{"compound": "Pm-3m RuAl(111) with a Fm-3m BaF2(111) overlayer", "method": "r²SCAN+rVV10", "remark": "this method missed its lab check", "out-of-plane optical permittivity ε_∞,⊥ of the film": 2.30}
{"compound": "Fm-3m Ir(100) with a P63mc BeO(10-10) overlayer", "method": "r²SCAN+rVV10", "remark": "this method missed its lab check", "out-of-plane optical permittivity ε_∞,⊥ of the film": 2.95}
{"compound": "Fm-3m NiSi2(110) with a P42/mnm MgF2(100) overlayer", "method": "r²SCAN+rVV10", "remark": "this method missed its lab check", "out-of-plane optical permittivity ε_∞,⊥ of the film": 1.96}
{"compound": "Fm-3m Ni(100) with a Fd-3m MgAl2O4(100) overlayer", "method": "r²SCAN+rVV10", "remark": "this method missed its lab check", "out-of-plane optical permittivity ε_∞,⊥ of the film": 2.94}
{"compound": "Fm-3m Pt(100) with a R-3m YOF(0001) overlayer", "method": "r²SCAN+rVV10", "remark": "this method missed its lab check", "out-of-plane optical permittivity ε_∞,⊥ of the film": 3.11}
{"compound": "Fm-3m Au(111) with a R-3m YOF(01-12) overlayer", "method": "r²SCAN+rVV10", "remark": "this method missed its lab check", "out-of-plane optical permittivity ε_∞,⊥ of the film": 3.31}
{"compound": "Pbca HfO2(010) on Fm-3m TaC(100)", "method": "r²SCAN+rVV10", "remark": "this method missed its lab check", "out-of-plane optical permittivity ε_∞,⊥ of the film": 4.88}
{"compound": "Fm-3m CoSi2(111) with a R-3m YOF(0001) overlayer", "method": "r²SCAN+rVV10", "remark": "this method missed its lab check", "out-of-plane optical permittivity ε_∞,⊥ of the film": 3.11}
{"compound": "Im-3m Nb(110) with an I41/amd ZrSiO4(110) overlayer", "method": "r²SCAN+rVV10", "remark": "this method missed its lab check", "out-of-plane optical permittivity ε_∞,⊥ of the film": 3.83}
{"compound": "P21/c La2Si2O7(001) on Fm-3m Pt(100)", "method": "r²SCAN+rVV10", "remark": "this method missed its lab check", "out-of-plane optical permittivity ε_∞,⊥ of the film": 3.27}
{"compound": "P-3m1 Mg(OH)2(0001) on Pm-3m FeCo(110)", "method": "r²SCAN+rVV10", "remark": "this method missed its lab check", "out-of-plane optical permittivity ε_∞,⊥ of the film": 2.56}
{"compound": "Fm-3m Cu(110) with a P21/c La2SiO5(100) overlayer", "method": "r²SCAN+rVV10", "remark": "this method missed its lab check", "out-of-plane optical permittivity ε_∞,⊥ of the film": 3.68}
{"compound": "Fm-3m CoSi2(111) with a Fd-3m C(111) overlayer", "method": "r²SCAN+rVV10", "remark": "this method missed its lab check", "out-of-plane optical permittivity ε_∞,⊥ of the film": 5.93}
{"compound": "P4/nmm LaOF(101) on monolayer MoTe2", "method": "r²SCAN+rVV10", "remark": "this method missed its lab check", "out-of-plane optical permittivity ε_∞,⊥ of the film": 3.41}
{"compound": "Pm-3m LaAlO3(110) on Im-3m Nb(110)", "method": "r²SCAN+rVV10", "remark": "carriers leaked into the film; this method missed its lab check", "out-of-plane optical permittivity ε_∞,⊥ of the film": 4.50}
{"compound": "Fm-3m CaF2(110) on Im-3m Nb(110)", "method": "r²SCAN+rVV10", "remark": "this method missed its lab check", "out-of-plane optical permittivity ε_∞,⊥ of the film": 2.21}
{"compound": "Im-3m W(110) with a Fd-3m La2Hf2O7(110) overlayer", "method": "r²SCAN+rVV10", "remark": "this method missed its lab check", "out-of-plane optical permittivity ε_∞,⊥ of the film": 4.34}
{"compound": "P42/mnm IrO2(100) with a Fm-3m BaF2(110) overlayer", "method": "r²SCAN+rVV10", "remark": "this method missed its lab check", "out-of-plane optical permittivity ε_∞,⊥ of the film": 2.30}
{"compound": "Fm-3m BaF2(111) on P-6m2 WN(0001)", "method": "r²SCAN+rVV10", "remark": "this method missed its lab check", "out-of-plane optical permittivity ε_∞,⊥ of the film": 2.30}
{"compound": "P41212 TeO2(101) on Im-3m Nb(100)", "method": "r²SCAN+rVV10", "remark": "this method missed its lab check", "out-of-plane optical permittivity ε_∞,⊥ of the film": 5.26}
{"compound": "F-43m BN(110) on Fm-3m Ag(110)", "method": "r²SCAN+rVV10", "remark": "this method missed its lab check", "out-of-plane optical permittivity ε_∞,⊥ of the film": 4.48}
{"compound": "I-42m Zr3GeO8(001) on Fm-3m Ni(100)", "method": "r²SCAN+rVV10", "remark": "this method missed its lab check", "out-of-plane optical permittivity ε_∞,⊥ of the film": 4.56}
{"compound": "Im-3m W(110) with a Pnma YScO3(100) overlayer", "method": "r²SCAN+rVV10", "remark": "carriers leaked into the film; this method missed its lab check", "out-of-plane optical permittivity ε_∞,⊥ of the film": 4.43}
{"compound": "Fm-3m HfN(100) with a Cmc21 Si2N2O(110) overlayer", "method": "r²SCAN+rVV10", "remark": "this method missed its lab check", "out-of-plane optical permittivity ε_∞,⊥ of the film": 3.20}